{"formula": "rock-salt SnTe", "sg": "Fm-3m", "case": "In substituting for Sn, 1 in 16", "xc": "DFT (PBEsol)", "unit-cell parameter a [Å]": 6.281, "average distance from the dopant site to its 6 nearest neighbors [Å]": 3.164, "ΔV/V (per-atom volumes) [%]": 0.134}
{"formula": "C1 Mo2 N1 Ti2", "sg": "Imm2, No. 44", "xc": "DFT (PBE)", "unit-cell parameter a [Å]": 4.203, "cell parameter along the b axis [Å]": 4.259, "unit-cell edge length c [Å]": 8.537, "density [g/cc]": 6.817, "average nearest-neighbor distance [Å]": 2.038, "separation of the closest pair of atoms [Å]": 2.018}
{"formula": "Ba3 Si8 Sr1", "sg": "C2/m, No. 12", "case": "In-for-Si substitution (site 3 of 4), substituted fraction x = 1/24", "xc": "DFT (PBEsol)", "unit-cell parameter a [Å]": 12.52, "cell parameter along the b axis [Å]": 4.062, "unit-cell edge length c [Å]": 12.49, "average distance from the dopant site to its 3 nearest neighbors [Å]": 2.566, "ΔV/V (per-atom volumes) [%]": 1.631}
{"formula": "Ge1 O4 Si1", "sg": "P-421m, No. 113", "case": "Sb-for-Ge substitution, substituted fraction x = 1/4", "xc": "DFT (PBEsol)", "unit-cell parameter a [Å]": 4.377, "unit-cell edge length c [Å]": 5.714, "average distance from the dopant site to its 6 nearest neighbors [Å]": 2.047, "ΔV/V (per-atom volumes) [%]": 5.832}